DFT results

When Rh4Yb3Ge13 (#223) is calculated with DFT-r2SCAN, the 5d-projected local density of states at the Fermi level per eV per ytterbium atom is 0.25, the 4f-projected local density of states at the Fermi level per eV per ytterbium atom is 1.19, the 4d-projected local density of states at the Fermi level per eV per rhodium atom is 0.26, the 4s-projected local density of states at the Fermi level per eV per germanium atom is 0.060 and the 4p-projected local density of states at the Fermi level per eV per germanium atom is 0.33. We ran DFT-r2SCAN on RuSc2BiO8 (#65) and found that its hole effective mass along [100] is 9.2 m₀, its hole eff. mass (c direction) is 16 m₀ and its hole mass along the b-axis is 25 m₀. When Ga2Cu2Mg7 (#12) is calculated with DFT-r2SCAN, the L* (CIELAB colour) is 92, the CIELAB a* is 0.00, the b* value is 1 and the chroma (C*ab) is 1. We ran DFT-HSE06 on CeAl2AmO6 (Imm2) and found that its magnitude of the largest Am magnetic moment within atomic spheres is 5.51 μB and its magnitude of the largest Ce magnetic moment within atomic spheres is 0.94 μB. We ran DFT-r2SCAN on Ni14FeTa (#123) and found that its electric field gradient Vzz at Ta is -4.62 ×10²¹ V/m², its Ta-site field-gradient asymmetry parameter is 0.00, its Ta quadrupolar coupling constant CQ (absolute value) is 354 MHz, its highest pure quadrupole resonance frequency of tantalum is 76.0 MHz, its electric field gradient Vzz at Fe is -0.82 ×10²¹ V/m² and its Fe-site field-gradient asymmetry parameter is 0.00. We ran DFT-r2SCAN on Sn2Al2Au5 (#2) and found that its L* (CIELAB colour) is 87, its CIELAB a* is 0.00, its b* value is 2 and its chroma (C*ab) is 2. When PdGeTe4 (#10) is calculated with r2SCAN+rVV10, the product of resistivity and electron mean free path along the least favourable axis is 15.9 ×10⁻¹⁶ Ω m². We ran DFT-r2SCAN on Co4TiSc (#216) and found that its d ln μ/d ln V of the magnetic moment μ is 1.56 and its hydrostatic bulk modulus is 155 GPa.